First-principles data

low-cristobalite SiO₂(101) carrying 4.9 single (Q³) SiOH groups per 100 Å², reaction O-Zr(NEtMe)3* + OH → O-Zr(NEtMe)2(NMeCHMe)* + H2O (hydrogen abstraction by a radical; following O-H* + Zr(NEtMe)4 → O-Zr(NEtMe)3* + HNEtMe; the grafted Zr is bonded to one O and one OH of the surface), cell area 1.63 nm² | r2SCAN+rVV10 | computed electronic gap of the thin slab model with its surface states prior to the reaction step: 3.58 eV | computed energy gap of the reacted thin slab including surface states once any gaseous product has left: 1.42 eV